{"formula": "4H-SiC", "case": "As–O defect pair (As_Si–O_i), 4H polytype, charge 0, spin 1/2, on the quasi-cubic site of Si, about C1 symmetry, nucleus: C with 4 Si at 1.86 to 1.88 Å, 1.86 Å from the atom with the most spin", "xc": "PBEsol on HSE06 geometries", "remark": "this charge is never the stable one; probably depends on the cell's size; rough, as it's sensitive to the k-mesh", "isotropic ¹³C hyperfine coupling a [MHz]": 42.1, "axial ¹³C hyperfine coupling b (A∥ = a + 2b) [MHz]": 0.21}
{"formula": "one Ag atom on a substrate-free 1H-MoSe2 single layer with an isolated Se vacancy in the upper atomic plane of Se", "xc": "r²SCAN+rVV10", "remark": "this method missed its lab check", "binding energy (at its deepest site, against the free atom, positive if bound) [eV]": 2.76, "energy relative to the free atom (at the transition state for passing through) [eV]": 2.06, "energy relative to bulk Ag (at its deepest site) [eV]": 0.41, "energy relative to bulk Ag (at the transition state for passing through) [eV]": 5.22, "energy relative to an adatom on the pristine sheet (at its deepest site) [eV]": -1.91, "energy relative to an adatom on the pristine sheet (at the transition state for passing through) [eV]": 2.90}
{"formula": "amorphous InGaZnO4", "case": "O atom (neighbours Ga at 1.83 Å (which has 4 O), Zn at 2.02 Å (5 O), In at 2.06 Å (5 O)), pristine structure from quench run 5", "xc": "r2SCAN", "remark": "not checked against measurements; a learned potential made the glass", "initial-state O 1s binding-energy shift (relative to its element's mean in the defect-free film) [eV]": -0.43}
{"formula": "the gas-phase ion-pair formation e⁻ + YCl → Y⁺ + Cl⁻ + e⁻", "xc": "r²SCAN-D4//ωB97X-D3(BJ)", "remark": "not checked against measurements; a ground state's spin is unsure", "thermochemical threshold energy at 0 K [eV]": 7.58}
{"formula": "wurtzite Al0.83Sc0.17N with La on 2.08% of the cation sites", "case": "stress-free, one quasi-random Al39Sc8LaN48 cell", "xc": "LDA", "longitudinal sound speed along c at open circuit [km/s]": 9.34}
{"formula": "Rh at an W site in a-Ta40W35Si25", "case": "averaged over the different sites", "xc": "RPBE on r²SCAN geometries", "remark": "not checked against measurements; a learned potential made the glass; only 2 sites gave a value", "substitution energy (against bulk Rh and bulk W) [eV]": -1.11}
{"formula": "hydroxylated α-cristobalite SiO2(101) (single silanols, 4.9 OH/nm²)", "case": "Si atom (in C3H7Cl2Si; bonded to C and 2 Cl, and to O of the surface) of the adsorbed product of the step O-H* + Si(nPr)Cl3 → O-Si(nPr)Cl2* + HCl, coverage 0.61 × 10¹⁴ cm⁻²", "xc": "HSE06 ΔSCF on r²SCAN+rVV10 geometries", "remark": "its lab check passed, but had no case like this; the product may have lower forms", "core-level Si 2p3/2 binding energy (from the vacuum level of the adsorbate-free surface, calibrated to one measured line) [eV]": 108.57, "core-level Si 2p3/2 binding-energy shift (relative to the substrate's own line) [eV]": -0.12}
{"formula": "H⁺ fragment ion production via e⁻ + MoH(CO) → Mo(CO) + H⁺ + 2e⁻ in the gas phase", "xc": "ωB97M-V//ωB97X-D3(BJ)", "remark": "not checked against measurements", "thermochemical threshold energy at 0 K [eV]": 16.38}
{"formula": "non-crystalline In–Ga–Zn oxide with [In]:[Ga]:[Zn] = 1:1:4", "case": "Zn atom (bonded to 4 O at 1.90 to 2.03 Å) (the higher in coupling of 2 such), pristine structure from quench run 3", "xc": "LAK on r²SCAN geometries", "remark": "such values missed their lab check; a learned potential made the glass", "quadrupole coupling C_Q of ⁶⁷Zn [MHz]": 20.0}
{"formula": "A15 Mo3Si", "sg": "Pm-3n", "xc": "rev-vdW-DF2 in VASP", "formation energy [eV/atom]": -0.31, "experiment": "formation enthalpy -116.3 kJ/mol (cubic, 298 K)"}
{"formula": "wurtzite BeO", "case": "vacancy–vacancy defect pair (V_Be–V_O), energetically preferred configuration in each charge state", "xc": "r2SCAN", "remark": "not checked against measurements", "relaxation volume (charge -2, Fermi level at the valence band top) [Å³]": 2.2, "relaxation volume (charge -2, Fermi level at the conduction band bottom) [Å³]": -13.6, "slope of the formation energy with tensile biaxial strain in the (001) plane (charge -2, Fermi level at the valence band top) [meV/%]": -153, "slope of the formation energy with tensile strain under uniaxial stress along [100] (charge -2, Fermi level at the valence band top) [meV/%]": -58}
{"formula": "gallium zinc oxide (amorphous, 1 Ga per 5 Zn)", "case": "O atom (neighbours Zn at 1.83 Å (which has 3 O), Zn at 1.90 Å (4 O), Zn at 1.94 Å (4 O); 2.76 Å from the defect) at an O vacancy holding one H (charge +1; as H on metal; the missing O was bonded to 1 Ga and 2 Zn; nearest metals Ga at 1.9 Å, Zn at 2.0 Å, Zn at 2.6 Å, Zn at 2.8 Å and Zn at 2.9 Å)", "xc": "r2SCAN", "remark": "such values missed their lab check; a learned potential made the glass; includes a lasting rearrangement of the glass", "quadrupole coupling C_Q of ¹⁷O [MHz]": 4.30, "field-gradient asymmetry η": 0.58}
{"formula": "NiAl", "sg": "Pm-3m", "case": "Zr migration by the vacancy mechanism, on Al's site, paired with a vacancy of Al", "xc": "PBEsol on r²SCAN geometries", "remark": "not checked against measurements", "solute-vacancy binding energy (positive if they attract) [eV]": 0.52}
{"formula": "surface-bound CO on the (111) facet of platinum", "case": "1.29 nm² surface supercell", "xc": "harmonic free energies on r²SCAN+rVV10//rev-vdW-DF2", "remark": "rough, and ignores reactions", "equilibrium coverage (200 °C, under 10 Pa of CO) [per nm²]": 9.3, "equilibrium coverage (300 °C, under 10 Pa of CO) [per nm²]": 9.3, "equilibrium coverage (400 °C, under 10 Pa of CO) [per nm²]": 7.0}
{"formula": "hydroxylated m-HfO2(-111) surface (OH coverage: 2.3 nm⁻² terminal, 2.3 nm⁻² bridging)", "case": "band of the bend of OH bonded to two Hf (the lower in wavenumber of 2 such; one mode per cell) at the reacting site before the step OH* + CF3COOH → O2CCF3* + H2O, 1.3 nm² supercell", "xc": "r²SCAN+rVV10", "remark": "such values missed their lab check in r2SCAN+rVV10", "harmonic wavenumber [cm-1]": 943, "harmonic wavenumber with D in place of H [cm-1]": 686}
{"formula": "amorphous In-Ga-Zn oxide (In:Ga:Zn = 1:4:1)", "case": "O atom (of a hydroxyl; neighbours Ga at 1.92 Å (which has 5 O), Ga at 2.04 Å (5 O), In at 2.55 Å (6 O); H at 0.991 Å; 0.99 Å from the defect) at interstitial H (charge -1; as a hydroxyl; nearest metals Ga at 2.4 Å, Ga at 2.5 Å, In at 2.6 Å, Ga at 2.7 Å and In at 2.9 Å)", "xc": "HSE06 ΔSCF on r²SCAN geometries", "remark": "a learned potential made the glass; metals trap two of the electrons, and in HSE06 such forms are almost never as stable as charge +1; includes a lasting rearrangement of the glass; without the cell's charged background, about 0.2 eV higher per unit of positive charge", "core-level O 1s binding-energy shift (relative to its element's mean in the defect-free film) [eV]": 1.37}
{"formula": "zinc-blende GaP", "sg": "F-43m", "case": "Sn replacing P (Sn_P), -1 charge state, 1 × 10²⁰ defects per cm³, excluding phonon scattering by free carriers", "xc": "PBEsol (partly with r²SCAN force constants) + T-matrix and Boltzmann transport", "remark": "the same calculation in r2SCAN missed its lab check on dopants that give free carriers", "lattice thermal conductivity at 300 K (with only the defect's mass change) [W/(m K)]": 44.2}
{"formula": "Ge-I", "case": "Si–H defect pair (Si_Ge–H_i), at the measured lattice, charge +1, C3v symmetry, local vibrational mode: the 3rd highest of 4, a bend or wag of H across its bonds to Si and Ge, 2-fold degenerate", "xc": "HSE06", "harmonic wavenumber (64-site cell, one k-point) [cm-1]": 358}
{"formula": "CF3COOH adsorbed on hydroxylated anatase TiO2(001), with 4.7 terminal OH per nm²", "case": "coverage 0.78 per nm², intact", "xc": "RPBE-D3//r²SCAN+rVV10", "remark": "not checked against measurements; the real surface's reconstruction is left out", "adsorption energy (negative if bound) [eV]": -0.71}
{"formula": "amorphous silicon oxyfluoride (SiOF) whose F atomic fraction is 7% (represented by Si36F8O68)", "case": "one Ne atom, lowest-energy interstitial site of one cell, centre 2.93 Å from the nearest pristine host atom, shortest contact with the host Ne···O 2.94 Å", "xc": "r²SCAN on r²SCAN+rVV10 geometries", "remark": "not checked against measurements; the glass is a bond-switching model", "solution energy (from the free gas, negative if bound) [eV]": -0.06}
{"formula": "aqueous conversion of [Ru(C6H4O2)2(H2O)2]⁻ (octahedral, doublet, ligand bound by 4 phenolic O) to [Ru(C6H4O2)2]⁻ (square planar, quartet, ligand bound by 4 phenolic O)", "case": "balanced by liquid water; ligand, in any protonation state: catecholate", "xc": "ωB97M-V/SMD//B3LYP-D4 with no outer waters", "remark": "not checked against measurements", "standard Gibbs energy change at 25 °C [kJ/mol]": 38.6}
{"formula": "Si", "sg": "Fd-3m", "case": "ordered alloy with As substituting for 1 of 32 Si atoms, neutral Si31As supercell, space group I-43m, uniaxial tension along [111], all other stress components relaxed", "xc": "r2SCAN", "remark": "run without spin, though a magnetic state lies lower at the highest stress", "transverse strain (along [1-10], at 15% tensile strain) [%]": -1.7, "transverse strain (along [1-10], at 17.5% tensile strain) [%]": -1.8, "transverse strain (along [1-10], at 18.2% tensile strain) [%]": -1.8, "transverse strain (along [1-10], at 18.8% tensile strain) [%]": -1.8, "transverse strain (along [1-10], at 19.4% tensile strain) [%]": -1.8, "transverse strain (along [1-10], at 20% tensile strain) [%]": -1.8}
{"formula": "gas-phase dissociative ionization e⁻ + CrO2HEt → CrO2H + C2H5⁺ + 2 e⁻", "xc": "CCSD(T)//ωB97X-D3(BJ)", "remark": "not checked against measurements; some of this molecule's thresholds have a large triples correction", "thermochemical threshold energy at 0 K [eV]": 10.86}
{"formula": "Ru(dmbd)(CO)2 adsorbed on Ru(0001)", "case": "dmbd: 2,3-dimethylbutadiene", "xc": "rev-vdW-DF2", "shortest bond from adsorbate Ru to surface Ru [Å]": 2.58, "shortest bond from adsorbate C to surface Ru [Å]": 2.09, "shortest bond from adsorbate O to surface Ru [Å]": 2.16, "longest Ru-C bond length within the adsorbate [Å]": 2.26, "longest C-C bond length within the adsorbate [Å]": 1.50, "longest C-O bond length within the adsorbate [Å]": 1.27}